r2SCAN on HSE06 geometries gives the Ga-Zr pair (Ga_{Si}–Zr_{Si}) in low quartz (silica) (charge 0, spin 1/2, about C1 symmetry, nucleus: Si with 4 O at 1.60 to 1.62 Å, 4.84 Å from the atom with the most spin) (remark: HSE06, which gave the structure, may spread the hole too far; the isotropic part lacks core polarization) an A_iso(²⁹Si) of 1.03 MHz and an anisotropic ²⁹Si hyperfine constant b (A∥ = a + 2b) of -0.13 MHz. r2SCAN on HSE06 geometries gives the C-Ti pair (C_{Si}–Ti_{Si}) in β-silicon nitride (charge -3, spin 1/2, about C1 symmetry, nucleus: Si with 4 N at 1.67 to 1.76 Å, 3.32 Å from the atom with the most spin) (remark: the isotropic part lacks core polarization) an A_iso(²⁹Si) of -28.4 MHz and an anisotropic ²⁹Si hyperfine constant b (A∥ = a + 2b) of -1.49 MHz. PBEsol on HSE06 geometries gives As on Si's site next to Cl on C's site in 4H-SiC (P63mc) (4H polytype, charge -1, spin 1/2, on the hexagonal site of C and the hexagonal site of Si, about C1 symmetry, nucleus: Si with 3 C at 1.83 to 1.84 Å and 1 Cl at 2.40 Å, with the most spin) (remark: the isotropic part lacks core polarization) an A_iso(²⁹Si) of -61.6 MHz and an anisotropic ²⁹Si hyperfine constant b (A∥ = a + 2b) of -29.9 MHz. r2SCAN on HSE06 geometries predicts that the Bi-Si pair (Bi_{Si}–Si_{i}) in c-silicon (charge 0, spin 1/2, about Cs symmetry, nucleus: Si with 4 Si at 2.32 to 2.37 Å, 5.11 Å from the atom with the most spin, mean of 2 alike) (remark: the isotropic part lacks core polarization) has an A_iso(²⁹Si) of -45.3 MHz and an anisotropic ²⁹Si hyperfine constant b (A∥ = a + 2b) of -3.04 MHz. PBEsol on HSE06 geometries gives Cr replacing Si in Si2N2O (disilicon dinitride oxide) (Cmc21) (charge -1, spin 3/2, about C1 symmetry, nucleus: Si with 1 O at 1.62 Å and 3 N at 1.66 to 1.74 Å, 3.02 Å from the atom with the most spin) (remark: the isotropic part lacks core polarization) an A_iso(²⁹Si) of -9.04 MHz and an anisotropic ²⁹Si hyperfine constant b (A∥ = a + 2b) of -0.60 MHz.